{"formula": "α-cristobalite SiO2(101) with 4.9 F per nm²", "case": "ligand transfer F* + HfCl4 → Cl* + HfFCl3, which hands Cl to a top Si atom (originally bonded to 3 O and 1 F), 1.63 nm² cell", "xc": "transition-state theory on rev-vdW-DF2//r²SCAN+rVV10", "remark": "r2SCAN+rVV10 missed its lab check on barriers; a higher saddle may lie on the way", "log10 of the rate of passing over the activation barrier in s⁻¹ per available site, gas reactant at 1 Torr, 150 °C": -8.9, "log10 of the rate of passing over the activation barrier in s⁻¹ per available site, gas reactant at 1 Torr, 250 °C": -7.1, "log10 of the rate of passing over the activation barrier in s⁻¹ per available site, gas reactant at 1 Torr, 350 °C": -6.0, "log10 k_ads→TS (s⁻¹) at 150 °C, adsorbed state as reactant": -0.1, "log10 k_ads→TS (s⁻¹) at 250 °C, adsorbed state as reactant": 2.2, "log10 k_ads→TS (s⁻¹) at 350 °C, adsorbed state as reactant": 3.7}